Computed values

[PET-OMat-S (machine-learned potential)] hcp Fe (space group P63/mmc), -1.5% biaxial strain in the (11-20) plane: energy relative to the unstrained cell = 6.770 meV/atom, mean in-plane stress, positive in tension = -7.745 GPa
[PET-MAD-S 1.6 (machine-learned potential)] HfSnK2Se4 (space group #10), under +3.38% shear between [100] and [010]: energy relative to the unstrained cell = 3.113 meV/atom, shear stress = 1.067 GPa
[PET-OMAD-S (machine-learned potential)] RuB (space group P-6m2), +1.2% biaxial strain in the (11-20) plane: energy relative to the unstrained cell = 5.368 meV/atom, mean in-plane stress, positive in tension = 7.229 GPa
[PET-MAD-S 1.6 (machine-learned potential)] La3CdO (space group #221), ε_[110] = +2%, uniaxial: energy relative to the unstrained cell = 2.674 meV/atom, uniaxial stress, positive in tension = 1.610 GPa
[r2SCAN+D3(BJ)] LuBrI2 (space group #11), -0.75% isotropic strain within the (010) plane: energy relative to the unstrained cell = 0.265 meV/atom, mean in-plane stress, positive in tension = -0.158 GPa
[GGA-PBEsol] AgNO3 (space group R-3c), +1.5% shear strain between [0001] and [11-20]: energy relative to the unstrained cell = 0.094 meV/atom, shear stress = 0.157 GPa
[MEAM (force field)] TiN, +2.4% isotropic strain within the (111) plane: energy relative to the unstrained cell = 15.78 meV/atom, mean in-plane stress, positive in tension = 10.24 GPa
[PET-OMat-S (machine-learned potential)] inverse Heusler Fe2CoSi (space group F-43m), -0.75% biaxial strain in the (001) plane: energy relative to the unstrained cell = 1.034 meV/atom, mean in-plane stress, positive in tension = -2.012 GPa